At the r²SCAN+rVV10 with HSE06 band edges level, a Li_Cd center in Mg2Cd3TeS4 (I-4m2, No. 119) (Wyckoff 2a (0, 0, 0), at the chemical potential limit that most favors the defect) shows a defect formation energy at the valence band maximum (q = 0) of 0.93 eV and a defect formation energy at the valence band maximum (q = -1) of 1.03 eV. At the r²SCAN level, the (10-10) face of Ti5Si3B (P63/mcm, No. 193) (Si-terminated, with Ti beneath) shows a work function of 4.64 eV. According to r²SCAN+rVV10, the (010) surface of HgZn3Te4 (Pmn21) (ending in Zn2Te2 over Te, from the bulk band edges) has an ionization potential of 5.30 eV. According to r²SCAN, the (100) surface of Y5Mg4Pd (P4/mmm) (ending in 5 Y over Mg4Pd and, on the other side, ending in Mg4Pd over 5 Y) has an average surface energy of 1.10 J m-2 and an average isotropic surface stress (positive = tensile) of 1.3 N/m.